{"formula": "non-crystalline Ga-Zn oxide of metal composition Ga:Zn = 1:5", "case": "Zn atom (bonded to 4 O; 3.68 Å from the defect) at interstitial H (charge -1; as H on metal; nearest metals Zn at 1.6 Å, Zn at 1.7 Å, Zn at 2.5 Å, Zn at 3.0 Å and Ga at 3.0 Å)", "xc": "LAK on r2SCAN geometries", "remark": "such values missed their lab check; a learned potential made the glass; usually not the lowest form at this charge; includes a lasting rearrangement of the glass", "quadrupole coupling C_Q of ⁶⁷Zn [MHz]": -34.4}
{"formula": "amorphous In-Ga-Zn-O (In:Ga:Zn = 2:1:2)", "case": "Zn atom (bonded to 5 O; to 4 O without the defect; 2.60 Å from the defect) at interstitial H (charge -1; as a hydroxyl; nearest metals Ga at 2.3 Å, Ga at 2.5 Å, Ga at 2.6 Å, Zn at 2.6 Å and In at 2.6 Å)", "xc": "r²SCAN", "remark": "such values missed their lab check; a learned potential made the glass; metals trap two of the electrons, and in HSE06 such forms are almost never as stable as charge +1; includes a lasting rearrangement of the glass", "quadrupole coupling C_Q of ⁶⁷Zn [MHz]": 20.5, "field-gradient asymmetry η": 0.25}
{"formula": "non-crystalline In-Zn oxide of metal composition In:Zn = 1:2", "case": "Zn atom (bonded to 4 O at 1.90 to 2.05 Å), no defects, quench #5", "xc": "LAK on r2SCAN geometries", "remark": "such values missed their lab check; a learned potential made the glass", "quadrupole coupling C_Q of ⁶⁷Zn [MHz]": 26.8}
{"formula": "amorphous Ga-Zn oxide (Ga:Zn = 1:1)", "case": "Zn atom (bonded to 4 O at 1.92 to 2.14 Å), defect-free, quenched sample 4", "xc": "LAK on r2SCAN geometries", "remark": "such values missed their lab check; a learned potential made the glass", "quadrupole coupling C_Q of ⁶⁷Zn [MHz]": 31.6}
{"formula": "amorphous In-Zn oxide (In:Zn = 2:1)", "case": "Zn atom (bonded to 4 O; 2.47 Å from the defect) (the higher in coupling of 2 such) at interstitial H (charge -1; as a hydroxyl; nearest metals Zn at 2.4 Å, Zn at 2.5 Å, Zn at 2.5 Å, Zn at 2.6 Å and In at 3.0 Å)", "xc": "LAK on r2SCAN geometries", "remark": "such values missed their lab check; a learned potential made the glass; it may ionize in a larger cell; metals trap two of the electrons, and in HSE06 such forms are almost never as stable as charge +1", "quadrupole coupling C_Q of ⁶⁷Zn [MHz]": 15.4}
{"formula": "amorphous In-Zn oxide (In:Zn = 1:5)", "case": "Zn atom (bonded to 4 O; 3.36 Å from the defect) at interstitial H (charge -1; as H on metal; nearest metals Zn at 1.7 Å, Zn at 1.7 Å, Zn at 1.9 Å, Zn at 3.1 Å and Zn at 3.2 Å)", "xc": "HSE06 on r2SCAN geometries", "remark": "such values missed their lab check; a learned potential made the glass; usually not the lowest form at this charge", "quadrupole coupling C_Q of ⁶⁷Zn [MHz]": 32.7}
{"formula": "amorphous In-Ga-Zn-O (In:Ga:Zn = 1:4:1)", "case": "Zn atom (with a share of the trapped electrons; neighbours O at 1.89, 1.95 and 2.09 Å; nearest metal In at 2.61 Å; 3.49 Å from the defect) at interstitial H (charge -1; as a hydroxyl; nearest metals Ga at 2.3 Å, Ga at 2.5 Å, Ga at 2.5 Å, Ga at 2.9 Å and In at 3.3 Å)", "xc": "HSE06 on r2SCAN geometries", "remark": "such values missed their lab check; a learned potential made the glass; metals trap two of the electrons, and in HSE06 such forms are almost never as stable as charge +1; includes a lasting rearrangement of the glass", "quadrupole coupling C_Q of ⁶⁷Zn [MHz]": 24.8, "field-gradient asymmetry η": 0.36}
{"formula": "amorphous In-Ga-Zn-O (In:Ga:Zn = 1:1:4)", "case": "Zn atom (bonded to 4 O at 1.92 to 2.17 Å), no defects, quench #5", "xc": "r2SCAN with semicore states", "remark": "such values missed their lab check; a learned potential made the glass", "quadrupole coupling C_Q of ⁶⁷Zn [MHz]": 34.1}
{"formula": "non-crystalline In-Zn oxide of metal composition In:Zn = 1:3", "case": "Zn atom (bonded to 4 O; 3.51 Å from the defect) at an O vacancy holding one H (charge -1; as H on metal; the missing O was bonded to 1 In and 3 Zn; nearest metals Zn at 1.9 Å, Zn at 2.1 Å, Zn at 2.1 Å, In at 2.2 Å and Zn at 3.1 Å)", "xc": "r²SCAN", "remark": "such values missed their lab check; a learned potential made the glass; it may ionize in a larger cell; metals trap two of the electrons, and in HSE06 such forms are almost never as stable as charge +1", "quadrupole coupling C_Q of ⁶⁷Zn [MHz]": 18.1, "field-gradient asymmetry η": 0.74}
{"formula": "non-crystalline Ga-Zn oxide of metal composition Ga:Zn = 1:2", "case": "Zn atom (bonded to 4 O; 3.00 Å from the defect) at an O vacancy holding two H (charge 0; as two H on metals; the missing O was bonded to 2 Ga and 1 Zn; nearest metals Zn at 1.7 Å, Ga at 2.3 Å, Ga at 2.3 Å, Zn at 3.4 Å and Ga at 3.4 Å)", "xc": "HSE06 on r2SCAN geometries", "remark": "such values missed their lab check; a learned potential made the glass", "quadrupole coupling C_Q of ⁶⁷Zn [MHz]": 17.0}
{"formula": "amorphous In-Ga-Zn oxide (In:Ga:Zn = 1:3:6)", "case": "Zn atom (bonded to 5 O; 3.64 Å from the defect) at an O vacancy (charge 0; the missing O was bonded to 1 Ga and 3 Zn; nearest metals Zn at 1.7 Å, Zn at 1.7 Å, Zn at 1.9 Å, Ga at 2.1 Å and Ga at 3.3 Å)", "xc": "LAK on r2SCAN geometries", "remark": "such values missed their lab check; a learned potential made the glass", "quadrupole coupling C_Q of ⁶⁷Zn [MHz]": -31.3}
{"formula": "a-InGaZnO4 obtained at a quenching rate of 270 K ps⁻¹", "case": "Zn atom (bonded to 5 O; to 4 O without the defect; 3.53 Å from the defect) at an O vacancy (charge +2; the missing O was bonded to 1 In, 1 Ga and 1 Zn; nearest metals Zn at 1.9 Å, In at 2.2 Å, Zn at 2.5 Å, Ga at 3.1 Å and Zn at 3.4 Å)", "xc": "LAK on r2SCAN geometries", "remark": "such values missed their lab check; a learned potential made the glass; includes a lasting rearrangement of the glass", "quadrupole coupling C_Q of ⁶⁷Zn [MHz]": -23.6}
{"formula": "non-crystalline In-Zn oxide of metal composition In:Zn = 1:1", "case": "Zn atom (bonded to 4 O; 2.51 Å from the defect) at an O vacancy with one H 4.2 Å away (charge +1; as H on metal; the missing O was bonded to 3 In and 1 Zn; the metals nearest to the vacant site are In at 2.0 Å, In at 2.3 Å, In at 2.5 Å, Zn at 2.6 Å and Zn at 2.6 Å)", "xc": "LAK on r2SCAN geometries", "remark": "such values missed their lab check; a learned potential made the glass", "quadrupole coupling C_Q of ⁶⁷Zn [MHz]": 40.9}
{"formula": "amorphous In-Ga-Zn oxide (In:Ga:Zn = 1:1:2)", "case": "Zn atom (bonded to 4 O; 3.83 Å from the defect) at interstitial H (charge -1; as H on metal; nearest metals Zn at 1.6 Å, In at 1.9 Å, Ga at 2.5 Å, Ga at 3.0 Å and Ga at 3.4 Å)", "xc": "LAK on r2SCAN geometries", "remark": "such values missed their lab check; a learned potential made the glass; usually not the lowest form at this charge; includes a lasting rearrangement of the glass", "quadrupole coupling C_Q of ⁶⁷Zn [MHz]": -9.4}
{"formula": "non-crystalline Ga-Zn oxide of metal composition Ga:Zn = 2:1", "case": "Zn atom (bonded to 4 O; 2.81 Å from the defect) at interstitial H (charge -1; as H on metal; nearest metals Ga at 1.6 Å, Zn at 2.1 Å, Zn at 2.8 Å, Ga at 2.9 Å and Zn at 3.5 Å)", "xc": "LAK on r2SCAN geometries", "remark": "such values missed their lab check; a learned potential made the glass; usually not the lowest form at this charge; includes a lasting rearrangement of the glass", "quadrupole coupling C_Q of ⁶⁷Zn [MHz]": -14.3}
{"formula": "amorphous In-Ga-Zn-O (In:Ga:Zn = 1:2:1)", "case": "Zn atom (neighbours O at 1.97, 1.99 and 2.08 Å; H at 1.60 Å; nearest metal Zn at 2.88 Å; 1.6 Å from the defect) at an O vacancy holding one H (charge -1; as H on metal; the missing O was bonded to 1 In and 2 Zn; nearest metals Zn at 1.7 Å, Zn at 1.9 Å, In at 2.3 Å, Ga at 3.3 Å and Ga at 3.7 Å)", "xc": "LAK on r2SCAN geometries", "remark": "such values missed their lab check; a learned potential made the glass; metals trap two of the electrons, and in HSE06 such forms are almost never as stable as charge +1", "quadrupole coupling C_Q of ⁶⁷Zn [MHz]": -21.2, "field-gradient asymmetry η": 0.86}
{"formula": "amorphous In-Ga-Zn oxide (In:Ga:Zn = 5:1:3)", "case": "Zn atom (bonded to 5 O; 2.38 Å from the defect) at interstitial H (charge +1; as a hydroxyl; nearest metals Zn at 2.4 Å, Ga at 2.4 Å, In at 2.4 Å, In at 2.5 Å and Zn at 2.6 Å)", "xc": "LAK on r2SCAN geometries", "remark": "such values missed their lab check; a learned potential made the glass; the sign means little, as η is near 1", "quadrupole coupling C_Q of ⁶⁷Zn [MHz]": -21.2}
{"formula": "amorphous In-Ga-Zn-O (In:Ga:Zn = 2:1:3)", "case": "Zn atom (bonded to 3 O at 1.88 to 1.99 Å), no defects, quench #3", "xc": "LAK on r2SCAN geometries", "remark": "such values missed their lab check; a learned potential made the glass", "quadrupole coupling C_Q of ⁶⁷Zn [MHz]": 50.3}
{"formula": "amorphous In-Ga-Zn-O (In:Ga:Zn = 5:1:6)", "case": "Zn atom (bonded to 4 O; 3.73 Å from the defect) at interstitial H (charge -1; as H on metal; nearest metals Zn at 1.6 Å, Zn at 1.9 Å, In at 2.0 Å, Zn at 2.2 Å and In at 3.4 Å)", "xc": "HSE06 on r2SCAN geometries", "remark": "such values missed their lab check; a learned potential made the glass; usually not the lowest form at this charge", "quadrupole coupling C_Q of ⁶⁷Zn [MHz]": 15.4}
{"formula": "amorphous In-Ga-Zn-O (In:Ga:Zn = 2:1:1)", "case": "Zn atom (bonded to 4 O; 3.30 Å from the defect) at interstitial H (charge -1; as H on metal; nearest metals Ga at 1.6 Å, In at 2.6 Å, Ga at 2.7 Å, Zn at 2.7 Å and Ga at 2.8 Å)", "xc": "HSE06 on r2SCAN geometries", "remark": "such values missed their lab check; a learned potential made the glass; usually not the lowest form at this charge", "quadrupole coupling C_Q of ⁶⁷Zn [MHz]": 14.9}
{"formula": "amorphous In-Ga-Zn-O (In:Ga:Zn = 3:1:2)", "case": "Zn atom (bonded to 4 O; 3.19 Å from the defect) at an O vacancy (charge +2; the missing O was bonded to 2 In, 1 Ga and 1 Zn; nearest metals In at 2.0 Å, Ga at 2.1 Å, In at 2.6 Å, Zn at 2.8 Å and Zn at 3.2 Å)", "xc": "LAK on r2SCAN geometries", "remark": "such values missed their lab check; a learned potential made the glass; includes a lasting rearrangement of the glass", "quadrupole coupling C_Q of ⁶⁷Zn [MHz]": -11.6}
{"formula": "amorphous Ga-Zn oxide (Ga:Zn = 5:1)", "case": "Zn atom (bonded to 4 O and 1 H; to 4 O without the defect; 2.15 Å from the defect) at an O vacancy with one H 3.9 Å away (charge -1; as H on metal; the missing O was bonded to 2 Ga and 2 Zn; the metals nearest to the vacant site are Ga at 1.4 Å, Ga at 1.7 Å, Ga at 2.1 Å, Ga at 3.0 Å and Ga at 3.6 Å)", "xc": "r²SCAN", "remark": "such values missed their lab check; a learned potential made the glass; metals trap two of the electrons", "quadrupole coupling C_Q of ⁶⁷Zn [MHz]": 26.1, "field-gradient asymmetry η": 0.62}
{"formula": "amorphous In-Ga-Zn oxide (In:Ga:Zn = 3:1:1)", "case": "Zn atom (bonded to 3 O; to 4 O without the defect; 3.63 Å from the defect) at interstitial H (charge -1; as a hydroxyl; nearest metals Ga at 2.6 Å, Ga at 2.7 Å, In at 2.7 Å, In at 2.8 Å and In at 3.2 Å)", "xc": "HSE06 on r2SCAN geometries", "remark": "such values missed their lab check; a learned potential made the glass; metals trap two of the electrons, and in HSE06 such forms are almost never as stable as charge +1", "quadrupole coupling C_Q of ⁶⁷Zn [MHz]": 31.2}